## Mn2CoO3 [P-3m1]
SevenNet-l3i5 (machine-learned potential) results
second-order elastic constant C44: 53.95 GPa
maximum zone-centre phonon frequency ω_max of the modelled cell: 397.4 cm^-1
Poisson's ratio (Voigt–Reuss–Hill average): 0.326
polycrystalline longitudinal sound velocity: 6.233 km s⁻¹
transverse elastic wave velocity in the polycrystal: 3.169 km s⁻¹
Debye temperature from elastic constants: 476.7 K